compound, space group, method, result
monoclinic C14H10F2N2, P21/c, r2SCAN+rVV10 shifted to the HSE06 gap, long-wavelength refractive index 1.95; optical permittivity ε_opt 3.81; refractive index at 589 nm 2.12; long-wavelength birefringence 0.753; Δn at 589 nm 1.014; Abbe number 5.8
tetragonal CaCuF4, I41/a, r2SCAN shifted to the HSE06 gap, long-wavelength refractive index 1.48; optical permittivity ε_opt 2.19; refractive index at 589 nm 1.49; long-wavelength birefringence 0.044; Δn at 589 nm 0.047; Abbe number 76
monoclinic Y2ZnPdO6, P21/c, r2SCAN shifted to the HSE06 gap, long-wavelength refractive index 2.39; optical permittivity ε_opt 5.71; refractive index at 589 nm 2.53; long-wavelength birefringence 0.065; Δn at 589 nm 0.077; Abbe number 12
monoclinic Lu2WO6, C2/c, r2SCAN shifted to the HSE06 gap, long-wavelength refractive index 2.10; optical permittivity ε_opt 4.41; refractive index at 589 nm 2.14; long-wavelength birefringence 0.087; Δn at 589 nm 0.097; Abbe number 34
monoclinic C10H12ClN3O3S, Cc, r2SCAN+rVV10 shifted to the HSE06 gap, long-wavelength refractive index 1.72; optical permittivity ε_opt 2.96; refractive index at 589 nm 1.75; long-wavelength birefringence 0.141; Δn at 589 nm 0.150; Abbe number 29
rhombohedral MgCoMn3O8, R-3m, r2SCAN+U shifted to the HSE06 gap, long-wavelength refractive index 2.31; optical permittivity ε_opt 5.32; refractive index at 589 nm 2.48; long-wavelength birefringence 0.345; Δn at 589 nm 0.434; absorption threshold for vertical transitions at α = 1 μm⁻¹ 2.67 eV
monoclinic TlAgTe3, C2/c, r2SCAN+rVV10 shifted to the HSE06 gap, long-wavelength refractive index 4.25; optical permittivity ε_opt 18.0; refractive index at 589 nm 4.42; long-wavelength birefringence 1.744; Δn at 589 nm 1.429; absorption threshold for vertical transitions at α = 1 μm⁻¹ 1.27 eV
LiPb2InO6, R3, r2SCAN shifted to the HSE06 gap, long-wavelength refractive index 2.31; optical permittivity ε_opt 5.35; refractive index at 589 nm 2.65; long-wavelength birefringence 0.069; Δn at 589 nm 0.063; absorption threshold for vertical transitions at α = 1 μm⁻¹ 1.90 eV
monoclinic Fe2(C2O4)(HPO4)2·4H2O, P21/c, r2SCAN+U+rVV10 shifted to the HSE06 gap, long-wavelength refractive index 1.67; optical permittivity ε_opt 2.79; refractive index at 589 nm 1.70; long-wavelength birefringence 0.024; Δn at 589 nm 0.024; Abbe number 28
monoclinic Mg2(AsO4)F, Cc, r2SCAN shifted to the HSE06 gap, long-wavelength refractive index 1.62; optical permittivity ε_opt 2.63; refractive index at 589 nm 1.64; long-wavelength birefringence 0.018; Δn at 589 nm 0.018; Abbe number 64
monoclinic LiSn2F5, Cc, r2SCAN shifted to the HSE06 gap, long-wavelength refractive index 1.81; optical permittivity ε_opt 3.27; refractive index at 589 nm 1.86; long-wavelength birefringence 0.075; Δn at 589 nm 0.096; Abbe number 21
LiFeSiO4, Pc, r2SCAN+U shifted to the HSE06 gap, long-wavelength refractive index 1.72; optical permittivity ε_opt 2.97; refractive index at 589 nm 1.76; long-wavelength birefringence 0.066; Δn at 589 nm 0.075; Abbe number 28
monoclinic LaY3Te6, P21/m, r2SCAN+rVV10 shifted to the HSE06 gap, long-wavelength refractive index 3.01; optical permittivity ε_opt 9.04; refractive index at 589 nm 3.47; long-wavelength birefringence 0.031; Δn at 589 nm 0.052; absorption threshold for vertical transitions at α = 1 μm⁻¹ 1.45 eV
rhombohedral Sr3Lu4O9, R32, r2SCAN shifted to the HSE06 gap, long-wavelength refractive index 1.89; optical permittivity ε_opt 3.59; refractive index at 589 nm 1.93; long-wavelength birefringence 0.019; Δn at 589 nm 0.023; Abbe number 41
TlAcTe2, R-3m, r2SCAN+rVV10 shifted to the HSE06 gap, long-wavelength refractive index 2.81; optical permittivity ε_opt 7.92; refractive index at 589 nm 3.19; long-wavelength birefringence 0.021; Δn at 589 nm 0.055; absorption threshold for vertical transitions at α = 1 μm⁻¹ 2.55 eV
tetragonal Na3Li2I3Br2, I4/mmm, r2SCAN shifted to the HSE06 gap + spin-orbit coupling, long-wavelength refractive index 1.79; optical permittivity ε_opt 3.22; refractive index at 589 nm 1.84; long-wavelength birefringence 0.010; Δn at 589 nm 0.010; Abbe number 26
monoclinic KLiMgO2, C2/m, r2SCAN shifted to the HSE06 gap, long-wavelength refractive index 1.64; optical permittivity ε_opt 2.68; refractive index at 589 nm 1.66; long-wavelength birefringence 0.033; Δn at 589 nm 0.036; Abbe number 42
Li2TlCoO4, I-42m, r2SCAN+U shifted to the HSE06 gap, long-wavelength refractive index 2.14; optical permittivity ε_opt 4.60; refractive index at 589 nm 2.31; long-wavelength birefringence 0.101; Δn at 589 nm 0.114; absorption threshold for vertical transitions at α = 1 μm⁻¹ 2.48 eV
CaAcPH2, Cmcm, r2SCAN shifted to the HSE06 gap, long-wavelength refractive index 2.80; optical permittivity ε_opt 7.85; refractive index at 589 nm 3.30; long-wavelength birefringence 0.107; Δn at 589 nm 0.201; absorption threshold for vertical transitions at α = 1 μm⁻¹ 1.72 eV
Tl3YPu2Te6, C2/m, r2SCAN+rVV10 shifted to the HSE06 gap, long-wavelength refractive index 2.95; optical permittivity ε_opt 8.68; refractive index at 589 nm 3.31; long-wavelength birefringence 0.071; Δn at 589 nm 0.244; absorption threshold for vertical transitions at α = 1 μm⁻¹ 1.58 eV
CeMo3(BO3)4, R32, r2SCAN+U shifted to the HSE06 gap, long-wavelength refractive index 1.84; optical permittivity ε_opt 3.38; refractive index at 589 nm 1.86; long-wavelength birefringence 0.061; Δn at 589 nm 0.064; Abbe number 56
monoclinic YAuO3, P21/m, r2SCAN shifted to the HSE06 gap, long-wavelength refractive index 2.31; optical permittivity ε_opt 5.34; refractive index at 589 nm 2.41; long-wavelength birefringence 0.337; Δn at 589 nm 0.380; Abbe number 16
tetragonal Na2GaBSe4, I-4, r2SCAN shifted to the HSE06 gap, long-wavelength refractive index 2.33; optical permittivity ε_opt 5.45; refractive index at 589 nm 2.47; long-wavelength birefringence 0.073; Δn at 589 nm 0.065; Abbe number 13
tetragonal BaLa2Cr2O7, I4/mmm, r2SCAN+U shifted to the HSE06 gap, long-wavelength refractive index 2.14; optical permittivity ε_opt 4.58; refractive index at 589 nm 2.19; long-wavelength birefringence 0.047; Δn at 589 nm 0.052; Abbe number 31